C on O's site next to Ga on In's site in bixbyite In2O3 in Ia-3 (charge +4, C1 symmetry, local vibrational mode: the 2nd highest of 3 found about its light atoms) was studied in r2SCAN meta-GGA (remark: the defect has a further local mode, which wasn't calculated), where its fractional contribution of the defect's carbon atom to the kinetic energy of the mode equals 0.58, its proportion of the vibrational mode's kinetic energy carried by an O neighbour 1.27 Å away from the C of the defect (greater share of 2 such neighbours) equals 0.27, its fractional contribution to the mode's kinetic energy from the smaller contributor of 2 oxygen atoms 1.27 Å from the defect's carbon equals 0.15 and its displacement angle θ relative to ⟨100⟩ (defect C) equals 15 degrees.
Be_Al–Si_Al in AlN (charge +1, spin 1/2, about Cs symmetry, nucleus: Be with 3 N at 1.70 to 1.78 Å, part of the defect, 2.59 Å from the atom with the most spin) was studied in HSE06 hybrid DFT, where its isotropic ⁹Be HFCC a_iso equals 1.60 MHz, its dipolar hyperfine coupling constant T of ⁹Be (A∥ = a_iso + 2T) equals -0.63 MHz, its C_Q(⁹Be) equals 2.03 MHz, its nuclear quadrupole coupling asymmetry η equals 0.28, its net unpaired spin inside the atomic Voronoi polyhedron equals 0.010 electrons and its site-projected net spin of s character (PAW sphere) equals -0.001 electrons.
Within rev-vdW-DF2//r2SCAN+rVV10, the ligand transfer F* + SiCl(CH3)3 → Cl* + SiF(CH3)3, which hands Cl to a top Zr atom (originally bonded to 5 F and 3 O) on fluorinated monoclinic ZrO2(-111), with 18.0 F per nm² (1.33 nm² cell) (remark: not checked against measurements; other bonds change too; the product has a lower form; the starting site has a lower form; the surface is metastable, as it has a lower form) is found to have a ΔE_rxn (separated reactants → separated products) of 0.82 eV and an energy to desorb the gaseous product of 1.19 eV.
Within HISS + transition-state theory with a kT/h prefactor, an N DB with two Si back bonds near the Si₃N₄/Al₀.₂₅Ga₀.₇₅N interfaces on the polar faces (4.8 Å into the amorphous Si3N4 from interface 2, the N face, (000-1), of Al0.25Ga0.75N against Si3N4, total charge 0, reaction: N-H → bare N + H on a nearby anion) (remark: one path at one site in one model; not checked against measurements) is found to have a log10 of the ZPE-corrected forward rate constant in s⁻¹ at 125 °C of 11.0, a log10 of the ZPE-corrected forward rate constant in s⁻¹ at 400 °C of 12.0, a decadic logarithm of the ZPVE-corrected rate constant of the reverse reaction in s⁻¹ at 125 °C of 8.5 and a decadic logarithm of the ZPVE-corrected rate constant of the reverse reaction in s⁻¹ at 400 °C of 10.5.
Within PBEsol on HSE06 geometries, La_Al–Zn_Al in corundum (Al₂O₃) (charge 0, spin 1/2, about C1 symmetry, nucleus: Al with 6 O at 1.80 to 1.98 Å, 1.97 Å from the atom with the most spin) is found to have a net unpaired spin inside the atomic Voronoi polyhedron of -0.005 electrons.
The point defect Wᵢ in baddeleyite-type HfO₂ (net spin 1 μB at charge -3 and 0 μB at charge -4) was studied in r2SCAN meta-GGA (remark: one charge is never the lowest (negative U); one charge would lose its carrier to a band; this method missed its lab check), where its transition level ε(3−/4−) measured from the VBM equals 4.63 eV and its transition level ε(3−/4−) measured down from the CBM equals -0.04 eV.
an interstitial H atom near the interface of a Si₃N₄ layer on Si(111) (0.6 Å into the amorphous Si3N4 from interface 1, bonded to 1 N at charge +1, bonded to 1 Si at charge -1, Fermi level at the VBM of Si, against H2 molecules) was studied in HSE06 hybrid DFT (remark: one site in one model; its depth differs with its charge; not checked against measurements), where its defect formation energy in charge state +1 equals -1.84 eV.
gaseous In(OAc)2 (name: bis(acetato)indium) was studied in G0W0@ωB97X-D3(BJ)//ωB97X-D3(BJ) (remark: not checked against measurements), where its negative of the energy of occupied level 19 relative to vacuum, counted from the highest, degenerate levels grouped equals 24.8 eV, its negative of the energy of occupied level 20 relative to vacuum, counted from the highest, degenerate levels grouped equals 30.2 eV and its negative of the energy of occupied level 21 relative to vacuum, counted from the highest, degenerate levels grouped equals 33.2 eV.
Within DFT (PBEsol), monolayer CuSbP₂S₆ in the CuInP₂S₆ structure (in a form with no polar shift, on its own relaxed lattice) (remark: not checked against measurements) is found to have an energy relative to the polar phase of 190.79 meV per 10-atom cell.
the Hf(NH₂)Br₃*-to-Hf(HBr)(NH)Br₂* step over the Hf/N-terminated HfN(100) facet was studied in harmonic transition-state theory on r2SCAN+rVV10//rev-vdW-DF2 (remark: the same calculation in rev-vdW-DF2 missed its lab check on barriers), where its log10 of the forward rate coefficient in s⁻¹ at 200 °C equals -18.8, its log10 of the forward rate coefficient in s⁻¹ at 300 °C equals -12.9, its log10 of the forward rate coefficient in s⁻¹ at 400 °C equals -8.8 and its log10 of the reverse rate constant in s⁻¹ at 300 °C equals 11.0.
a vdW bilayer of In₂S₃ with α-In₂Se₃-type layers stacked AcBbA BcCaB and their four-coordinate sides in contact (at +2% biaxial strain, sites lettered from the bottom, anions in capitals) was studied in DFT-LDA (remark: not checked against measurements; a layer's own planes slip at some shifts, so it may keep its form only by symmetry), where its interlayer gap Δz between the interfacial atomic planes equals 2.777 angstrom, its electrostatic potential jump from the vacuum below to the vacuum above equals 32.4 mV, its interlayer C-mode frequency (rigid-layer approximation) equals 17.2 cm-1, its rigid-layer breathing mode frequency equals 27.0 cm-1 and its interlayer electrostatic potential difference (top minus bottom, averaged over each layer's atoms) equals 30.6 mV.
Within r2SCAN meta-GGA, an O atom (bonded to 2 In and 1 Ga; 3.69 Å from the defect) at interstitial H (charge -1; as a hydroxyl; nearest metals In at 2.6 Å, In at 2.8 Å, In at 2.8 Å, In at 2.8 Å and Ga at 2.8 Å) in a-InGaO (In:Ga = 2:1) (remark: such values missed their lab check; a learned potential made the glass; metals trap two of the electrons, and in HSE06 such forms are almost never as stable as charge +1; includes a lasting rearrangement of the glass) is found to have a nuclear quadrupole coupling constant C_Q of ¹⁷O of 4.90 MHz and an asymmetry parameter of the nuclear quadrupole interaction of 0.71.
Within LAK on r2SCAN geometries, an O atom (bonded to 3 In and 1 Ga; 2.66 Å from the defect) at an O vacancy with one H 2.3 Å away (charge -1; as H on metal; the missing O was bonded to 2 In and 2 Ga; the metals nearest to the vacant site are In at 1.8 Å, Ga at 2.2 Å, In at 2.4 Å, Ga at 2.4 Å and In at 2.8 Å) in amorphous oxide with a metal composition of In:Ga:Zn = 3:2:1 (remark: such values missed their lab check; a learned potential made the glass; metals trap two of the electrons, and in HSE06 such forms are almost never as stable as charge +1) is found to have a nuclear quadrupole coupling constant C_Q of ¹⁷O of -1.47 MHz.
Within HSE06 hybrid DFT, interstitial H in the near-interface region of the Al₂O₃/In₀.₅Ga₀.₅As(110) system (8.0 Å into the In0.5Ga0.5As from interface 2, the lower (110) face of In0.5Ga0.5As against Al2O3, bonded to 1 As at charge +1, bonded to 1 Ga at charge -1) (remark: one site in one model) is found to have a net spin polarization N↑ − N↓ in charge state 0 of 1 μB, a distance from the H atom to its nearest bonded neighbor, As, in the 0 charge state of 1.712 angstrom, an IAO charge of the H atom, charge state 0 of -0.06 e and a peak single-atom spin from Hirshfeld population analysis, on As, in the 0 charge state of 0.30 μB.
An In atom (bonded to 5 O; 3.72 Å from the defect) at an O vacancy with one H 3.3 Å away (charge -1; as H on metal; the missing O was bonded to 1 In and 2 Ga; the metals nearest to the vacant site are In at 1.5 Å, Ga at 1.7 Å, Ga at 2.7 Å, Ga at 3.5 Å and In at 3.7 Å) in amorphous In-Ga oxide (In:Ga = 1:1) was studied in r2SCAN meta-GGA (remark: not checked against measurements; a learned potential made the glass; metals trap two of the electrons, and in HSE06 such forms are almost never as stable as charge +1; without the cell's charged background, about 0.2 eV higher per unit of positive charge; with the core hole its sign may differ), where its In 1s binding energy shift without final-state effects, relative to the In average in the defect-free film equals -0.43 eV and its defect-induced initial-state shift in the In 1s binding energy of the same atom equals -0.48 eV.
Within transition-state theory on rev-vdW-DF2//r2SCAN+rVV10, the reaction O-Zr(MeCp)2(OMe)* + H2O → O-Zr(MeCp)2(OH)* + MeOH (co-reactant's ligand exchange; following O-H* + Zr(MeCp)2Me(OMe) → O-Zr(MeCp)2(OMe)* + CH4; the grafted Zr is bonded to one O of the surface) on α-cristobalite SiO₂(101) surface with 4.9 single silanol groups/nm² (1.63 nm² cell) (remark: r2SCAN+rVV10 missed its lab check on barriers; a higher saddle may lie on the way) is found to have a log_10 k(300 °C) for barrier crossing by the adsorbed reactant (k in s⁻¹) of 5.7 and a log_10 k(400 °C) for barrier crossing by the adsorbed reactant (k in s⁻¹) of 6.6.